| Crystal | Symmetry | Functional | Enthalpy of formation [eV atom⁻¹] | measured |
|---|---|---|---|---|
| MoHf15C16 | R-3m, #166 | r²SCAN | -1.01 | - |
| HgOS | I-4 | r2SCAN+rVV10 | -0.65 | - |
| MgTe | F-43m | r²SCAN | -1.06 | MgTe (wurtzite (B4), P63mc): formation enthalpy = -208 kJ/mol (298 K) |
| Ta2CSe | R-3m, #166 | r²SCAN | -0.77 | - |
| TaIn3Te4 | Pnma, #62 | r2SCAN+rVV10 | -0.19 | - |
| ThSr4B10C10 | P4/m, #83 | PBEsol | -0.33 | - |
| InHg2Ag3 | P-3m1, #164 | r²SCAN | 0.02 | - |
| Zn2CuRhSb2 | I-42d, #122 | r2SCAN+rVV10 | -0.21 | - |
| zinc tetrafluoroberyllate (ZnBeF4) | P3121, #152 | r²SCAN | -2.97 | - |
| ScMgNaGe2Se6 | P312, #149 | r2SCAN+rVV10 | -1.06 | - |
| zinc-blende beryllium polonide | - | r2SCAN+rVV10 | -0.12 | - |
| TaFeCo | Imma | r²SCAN | -0.09 | - |
| Ga2Sb4O8S | P-421c | r2SCAN+rVV10 | -1.45 | - |
| Sn15ThSrBa15O48 | P1, #1 | B3LYP | -2.35 | - |
| Ag8Al7TcF32 | P-1 | r²SCAN | -2.82 | - |
| TiTl4O4 | P42/n, #86 | r2SCAN+rVV10 | -1.55 | - |